Computed values

According to AM05, Ni<sub>5</sub>Si (Pmmn) (treated as non-magnetic) (remark: doubtful: it includes the strain energy of another functional's geometry) has a total energy relative to the FM-initialised calculation of -0.01 meV per Ni atom.
According to SevenNet-0 (machine-learned potential), NiRu<sub>5</sub> (Cmmm) has an average volume per atom of 13.5 Å³/atom.
At the r2SCAN level, Ag<sub>4</sub>Ni<sub>2</sub>PtCo (I4mm) shows a N(E) within ~0.2 eV of E<sub>F</sub> of 0.653 states/eV per atom, a DOS spin polarization near E<sub>F</sub> of -41.92 %, a c<sub>11</sub> of 127.0 GPa, a c<sub>12</sub> of 164.3 GPa, a c<sub>13</sub> of 118.3 GPa and a c<sub>33</sub> of 173.5 GPa.
According to LAK, PtRhFeV (Pmmm) (at 3 gigapascals) (remark: doubtful) has a N(E) within ~0.2 eV of E<sub>F</sub> of 0.500 states/eV per atom, a mean carrier speed at the Fermi energy of 3.933 10⁵ m/s, a DOS spin polarization near E<sub>F</sub> of -69.01 % and a largest on-site spin moment of 3.310 μ_B.